Calculated properties

germanium monosulfide (GeS) in P213 by r2SCAN+rVV10 -> mass per unit volume 3.88 g/cm^3, E_compound − E_competing phases 66 meV per atom, E_coh 3.80 eV/atom [observed: GeS (Pnma): cohesive energy 715 kJ/mol (heats of formation); GeS (amorphous): density 3.31 g/cm³ (freshly precipitated powder)]
AgBaLiS2 in P3m1 by r2SCAN+rVV10 -> mass per unit volume 4.54 g/cm^3, E_compound − E_competing phases 29 meV per atom, E_coh 4.08 eV/atom
yttrium nickel borocarbide (YNi2B2C) in I4/mmm by r²SCAN -> mass per unit volume 6.18 g/cm^3, E_compound − E_competing phases -29 meV per atom, E_coh 6.13 eV/atom, total density of states (TDOS) at E_F 0.55 per eV per atom
K2O5Ta2 in P42/mmc by r²SCAN -> mass per unit volume 6.81 g/cm^3, E_compound − E_competing phases 131 meV per atom, E_coh 6.12 eV/atom, total density of states (TDOS) at E_F 0.25 per eV per atom